Simulation summary

compound & symmetry & case & method & remark & result \\
\hline
ScAgGa & P-6m2 & +1.5% uniaxial strain along [1-100], other dimensions held & PET-MAD-S 1.6 (machine-learned potential) & without LO-TO splitting & highest-frequency Γ mode without LO–TO splitting 200 cm^-1 \\
BiPtBaO$_6$ & #149 & under uniaxial strain of +1% in the [11$\bar{2}$0] direction & r2SCAN & - & calculated band-gap energy 0.00 eV \\
fluorite ZrO$_2$ & - & - & PBEsol & - & relative energy vs. the P21/c polymorph 47.94 meV/atom \\
BeCdGe2As4 & I-4 & +1% uniaxial strain along [001] & PBEsol & - & calculated direct gap E$_g$,dir 0.302 eV \\
InPt$_2$W & #123 & - & HSE06 & without LO-TO splitting & highest-frequency Γ mode without LO–TO splitting 152 cm^-1 \\
Si$_2$GeC & #115 & - & r2SCAN & doubtful: the cell and its end members may not have kept one structure & enthalpy of mixing ΔH$_{mix}$ from the F$\bar{4}$3m end members SiC and SiGe 453.5 meV/atom \\
Pt$_2$RbKCs$_2$C$_4$ & #8 & - & r2SCAN & doubtful & hole effective mass (harmonic mean over directions) 0.374 m_e \\
GaNbO4 & P2/c & - & LDA & - & ΔH$_f$ -2.72 eV atom⁻¹ \\